First-principles data

| crystal | space group | theory | result |
|---|---|---|---|
| tetragonal Li₂MgCdSb₂ | P4̄m2 | DFT (r2SCAN) | orientationally averaged effective hole mass (harmonic average) 0.212 m₀ |
| hexagonal Na₃Sr₃AsSb₂ | P6̄2m | DFT (LDA) | softest optical mode frequency at q = 0 (negative if unstable) 89.12 1/cm |